Calculated properties

LiMo2S4F in P3m1 by r2SCAN+rVV10 => shear modulus 32 GPa, Young's modulus 79 GPa